First-principles data

| formula | case | functional | remark | ΔE‡ relative to the adsorbed state [eV] | activation barrier in the reverse direction [eV] | overall activation barrier (maximum energy increase from any state to a subsequent one) [eV] |
|---|---|---|---|---|---|---|
| amorphous SiO₂ film surface carrying 4.1 fluorine atoms per nm² | etch step (*O)2SiF2 + Cl(g) → (*O)SiClF2 + *O• (Cl• breaking the Si-O back bond, from the Si side), four-coordinate silicon site, initial bond distances 1.56 and 1.58 Å to fluorine, 1.60 and 1.61 Å to oxygen, 1.45 nm² cell | HSE06-D3(BJ)//r²SCAN+rVV10 with a ωB97M-V cluster correction | r2SCAN+rVV10 missed its lab check on barriers; a lower path may exist; one patch of a glass that a learned potential made; one site of one small amorphous model; semilocal DFT tends to lower or remove radicals' barriers; the surface is metastable, as it has a lower form | 1.94 | 0.50 | 1.94 |